SiH3N(CH3)2 adsorbed on the Ni/Si-terminated (111) surface of NiSi precovered with 0.6 iPr-dad per nm², 1.54 nm² cell, iPr-dad: 1,4-diisopropyl-1,4-diazabutadiene; rev-vdW-DF2 (remark: an adsorbed state may be short-lived); r_max(Si–H), adsorbate-internal bonds 1.80 Å
SiH3Cl adsorbed on Si-terminated tetragonal WSi2(112) precovered with 9.6 Si per nm², 1.24 nm² cell; rev-vdW-DF2; r_max(Si–H), adsorbate-internal bonds 1.50 Å; silicon–chlorine bond length in the adsorbate 2.09 Å